* ScMoO2 (P-1): r2SCAN crystal density 5.81 g cm⁻³, energy above the convex hull of competing phases 126 meV per atom, density of states at the Fermi level 0.10 per eV per atom
* AuLi₁₅ (P6̄m2): r2SCAN crystal density 1.64 g cm⁻³, energy above the convex hull of competing phases 20 meV per atom, cohesive energy of the solid 1.77 eV atom⁻¹, density of states at the Fermi level 0.39 per eV per atom
* Hf2O3Se (P-1): r2SCAN+rVV10 crystal density 8.85 g cm⁻³, energy above the convex hull of competing phases 74 meV per atom, cohesive energy of the solid 7.31 eV atom⁻¹
* Mn₂K₂O₃ (P2₁/c): r2SCAN+U crystal density 3.51 g cm⁻³, energy above the convex hull of competing phases -42 meV per atom
* TcTi₂O₆ (P3̄1m): r2SCAN crystal density 5.15 g cm⁻³, energy above the convex hull of competing phases 69 meV per atom, cohesive energy of the solid 6.33 eV atom⁻¹
* Al₂CuAgS₄ (Pc): r2SCAN crystal density 3.72 g cm⁻³, energy above the convex hull of competing phases 19 meV per atom, cohesive energy of the solid 4.14 eV atom⁻¹
* AlFeCo₂ (Fm3̄m): r2SCAN crystal density 7.38 g cm⁻³, energy above the convex hull of competing phases -8 meV per atom, cohesive energy of the solid 4.81 eV atom⁻¹, density of states at the Fermi level 0.22 per eV per atom
* VYLiO₄ (P4̄2₁m): r2SCAN+U crystal density 4.52 g cm⁻³, energy above the convex hull of competing phases 44 meV per atom
* TaPt3 (P63/mmc), no spin: r2SCAN crystal density 20.39 g cm⁻³, cohesive energy of the solid 6.99 eV atom⁻¹, density of states at the Fermi level 0.45 per eV per atom
* BeZnMgS₃ (Pna2₁): r2SCAN+rVV10 crystal density 2.92 g cm⁻³, energy above the convex hull of competing phases 49 meV per atom, cohesive energy of the solid 4.02 eV atom⁻¹
* AuYGe (P6₃mc): r2SCAN crystal density 9.48 g cm⁻³, energy above the convex hull of competing phases -98 meV per atom, cohesive energy of the solid 4.73 eV atom⁻¹, density of states at the Fermi level 0.13 per eV per atom
* RhAlO₃ (R3c), no spin: r2SCAN+U crystal density 6.18 g cm⁻³
* GaYO₂ (P2₁/m): r2SCAN crystal density 5.07 g cm⁻³, energy above the convex hull of competing phases 272 meV per atom, cohesive energy of the solid 5.76 eV atom⁻¹, density of states at the Fermi level 0.09 per eV per atom
* NaAg3O2F2 (Pbam), no spin: r2SCAN crystal density 6.48 g cm⁻³, cohesive energy of the solid 3.21 eV atom⁻¹
* Ti2MoCr (Cmmm): r2SCAN crystal density 6.41 g cm⁻³, energy above the convex hull of competing phases 117 meV per atom, cohesive energy of the solid 4.57 eV atom⁻¹, density of states at the Fermi level 1.23 per eV per atom
* SbTe₃ (R3̄m): r2SCAN+rVV10 crystal density 6.70 g cm⁻³, energy above the convex hull of competing phases 110 meV per atom, cohesive energy of the solid 2.55 eV atom⁻¹, density of states at the Fermi level 0.57 per eV per atom
* Nb₂SnO₅ (P2/c): r2SCAN+rVV10 crystal density 5.76 g cm⁻³, energy above the convex hull of competing phases 66 meV per atom, cohesive energy of the solid 6.41 eV atom⁻¹, density of states at the Fermi level 0.21 per eV per atom
* CoBiYO₆ (Pna2₁): r2SCAN+U+rVV10 crystal density 7.15 g cm⁻³, energy above the convex hull of competing phases 112 meV per atom
* CdPo (F4̄3m): r2SCAN crystal density 6.93 g cm⁻³, energy above the convex hull of competing phases -220 meV per atom, cohesive energy of the solid 1.99 eV atom⁻¹, density of states at the Fermi level 0.00 per eV per atom [expt.: density = 7.2 g/cm³ (sphalerite)]
* IrMgNaH₆ (P4/nmm): r2SCAN crystal density 4.99 g cm⁻³, energy above the convex hull of competing phases -53 meV per atom, cohesive energy of the solid 3.14 eV atom⁻¹
* LiSi₂B (P4₂/nmc): r2SCAN crystal density 2.39 g cm⁻³, energy above the convex hull of competing phases 5 meV per atom, cohesive energy of the solid 4.43 eV atom⁻¹
* Sc2Mo3Si4 (Pnma): r2SCAN crystal density 5.82 g cm⁻³, energy above the convex hull of competing phases -74 meV per atom, cohesive energy of the solid 5.58 eV atom⁻¹, density of states at the Fermi level 0.26 per eV per atom
* Sn₃UPm (C2/m): r2SCAN crystal density 8.76 g cm⁻³, energy above the convex hull of competing phases 71 meV per atom, density of states at the Fermi level 0.48 per eV per atom
* Zn₃W₄ (R3̄m): r2SCAN crystal density 14.57 g cm⁻³, energy above the convex hull of competing phases 238 meV per atom, cohesive energy of the solid 4.95 eV atom⁻¹, density of states at the Fermi level 0.17 per eV per atom